First-principles data

* Ta5W2 (R-3m), (0001) surface, 6.5 Å film: DFT (PBEsol) density of states within about 0.2 eV of the Fermi level 1.433 states/eV per atom
* ordered WS0.5Te1.5 (Pm), two-dimensional (2D) nanosheet, thickness 1 layer: DFT-LDA density of states within about 0.2 eV of the Fermi level 0.234 states/eV per atom
* RhPdAs, film, in (10-10) orientation,, about 11 Å thick, orientation given in the ordered crystal's axes, with platinum in place of the outermost palladium: HISS density of states within about 0.2 eV of the Fermi level 0.166 states/eV per atom
* disilicon carbide (Si2C) (I41/amd): BLYP density of states within about 0.2 eV of the Fermi level 0.149 states/eV per atom
* TaNi4Ga (100) (C2/m), t_film = 6.4 Å: optB88-vdW density of states within about 0.2 eV of the Fermi level 0.654 states/eV per atom
* Pt4NiCu5 (C2/m), (100) surface, 13.0 Å film: DFT (PBEsol) density of states within about 0.2 eV of the Fermi level 0.874 states/eV per atom, spin polarisation near the Fermi level -20.99 %, largest spin moment on one atom 0.653 μB
* TiVMo2N4 (11-20) (P-6m2), t_film = 7.0 Å: HSE12 density of states within about 0.2 eV of the Fermi level 0.264 states/eV per atom
* RuRhNi2 (I-4m2): r2SCAN meta-GGA density of states within about 0.2 eV of the Fermi level 1.021 states/eV per atom, mean Fermi velocity 3.523 10⁵ m/s
* Np2Ni2In (100) (P4/mbm), t_film = 10.5 Å: rVV10 (remark: not the ground state) density of states within about 0.2 eV of the Fermi level 1.925 states/eV per atom, spin polarisation near the Fermi level 63.22 %, largest spin moment on one atom 3.839 μB
* Sr2NbO4 (100) (I4/mmm), t_film = 4.0 Å: TASK density of states within about 0.2 eV of the Fermi level 0.376 states/eV per atom
* Ru2Rh3Pt4 (001) (C2/m), t_film = 11.6 Å: optB88-vdW density of states within about 0.2 eV of the Fermi level 1.276 states/eV per atom
* UCuSb2 (101) (P4/nmm), t_film = 7.8 Å: PBEsol+SOC density of states within about 0.2 eV of the Fermi level 1.777 states/eV per atom, largest spin moment on one atom 1.862 μB, largest orbital moment on one atom, in size 2.876 μB
* Fe2Co2Pd, (101) film, about 11 Å thick (on the ordered crystal's own axes), with Ir for the outermost Co: DFT-LDA density of states within about 0.2 eV of the Fermi level 0.912 states/eV per atom, spin polarisation near the Fermi level -32.21 %, largest spin moment on one atom 3.087 μB
* MoCo5 (10-10) (P-62m), t_film = 15.1 Å: DFT (PBEsol) density of states within about 0.2 eV of the Fermi level 1.249 states/eV per atom, spin polarisation near the Fermi level -30.51 %, largest spin moment on one atom 1.507 μB
* Hf6NO (R-3): DFT (PBEsol) density of states within about 0.2 eV of the Fermi level 0.501 states/eV per atom, shear modulus (Hill average) 85.83 GPa, Young's modulus (Hill average) 218.2 GPa, elastic constant C11 266.8 GPa, elastic constant C12 106.8 GPa, elastic constant C13 105.8 GPa
* LaRu2Si2N (100) (I4/mmm), t_film = 4.1 Å: r2SCAN+SOC (remark: doubtful) density of states within about 0.2 eV of the Fermi level 0.396 states/eV per atom
* Heusler MgNi2In (Fm-3m): r2SCAN meta-GGA density of states within about 0.2 eV of the Fermi level 0.583 states/eV per atom, mean Fermi velocity 5.823 10⁵ m/s
* PdAu3Cu2In3 (10-10) (P-62m), t_film = 13.2 Å: r2SCAN+SOC (remark: doubtful) density of states within about 0.2 eV of the Fermi level 0.311 states/eV per atom
* CaMgGa2Al (I-4m2): r2SCAN meta-GGA density of states within about 0.2 eV of the Fermi level 0.219 states/eV per atom
* MoIr2 (101) (I41/amd), t_film = 7.6 Å: HSE06 hybrid DFT density of states within about 0.2 eV of the Fermi level 0.667 states/eV per atom
* Ag3Cu (110) (P4/mmm), t_film = 4.0 Å: WC (remark: doubtful) density of states within about 0.2 eV of the Fermi level 0.262 states/eV per atom
* Sc2CuGa2 (C2/m): r2SCAN meta-GGA density of states within about 0.2 eV of the Fermi level 0.519 states/eV per atom
* Ti3VTe8 (R-3m), two-dimensional (2D) nanosheet, 2-layer-thick film: rVV10 density of states within about 0.2 eV of the Fermi level 0.638 states/eV per atom, spin polarisation near the Fermi level 41.58 %, largest spin moment on one atom 1.418 μB
* Rh (Fm-3m), (001) surface, 9.4 Å film: optB88-vdW density of states within about 0.2 eV of the Fermi level 1.530 states/eV per atom